Experiment gives SnO (P4/nmm) an ionisation energy of 4.65 eV (film, p-type, measured in air, photoelectron spectroscopy in air).
Task: estimate the r²SCAN+rVV10 result for the SnO (130) surface (Pmn21, #31) (terminated by O (out of SnO), with Sn (out of SnO) and SnO beneath, from the bulk band edges).
Answer: ionization potential 5.14 eV

Q: What does r²SCAN+rVV10 give for the (010) surface of Ba3As14 (P21/c) (ending in half a plane of BaAs2 over As, As, As, Ba, As, 2 As, 2 As, As, Ba, As, As, As and BaAs2, from the bulk band edges)?
A: The ionization potential is 3.90 eV.